Simulation summary

| Compound | Space group | Method | Hyperbolic bandwidth [eV] | Average imaginary part of the interband relative permittivity (800–2500 nm) |
|---|---|---|---|---|
| Mg2ZnInGa | P21/m | r²SCAN | 0.00 | 61 |